Calculated properties

Formula  Case  Method  Remark  Adsorption energy (negative if bound) [eV]
HCl on an amorphous SiO₂ film surface with [OH] = 4.1 nm⁻²  undissociated, 0.69 molecules/nm²  RPA@PBEsol//r2SCAN+rVV10  not checked against measurements; one small patch, and a learned potential made the glass; the surface is metastable, as it has a lower form  -0.31